Calculated properties

3C-carborundum, I_{C}, net charge +3 e | HSE06 (partly with r²SCAN force constants) + T-matrix (remark: not checked against measurements; the defect's scattering is probably a little low; a weak resonance can come from the cell's size; from a small supercell, whose images affect the defect strongly) | resonance frequency for phonon scattering: 4.0 THz
C (Fd-3m), F on C's site, charge +2, 1 unpaired electron | HSE06 (partly with r²SCAN force constants) + T-matrix (remark: not checked against measurements; leaves out scattering by the defect's spin or reorientation; from a small supercell, whose images affect the defect strongly) | resonance frequency for phonon scattering: 7.9 THz